{"compound": "hexagonal GeO2", "system": "complex formed by an O-site vacancy and an O-site vacancy (V_{O}–V_{O}), charge +1, spin 1/2, about C1 symmetry", "method": "PBEsol on HSE06 geometries", "remark": "this charge is never the stable one", "net spin on all the Ge atoms [electrons]": 0.66, "net spin on all the O atoms [electrons]": 0.34}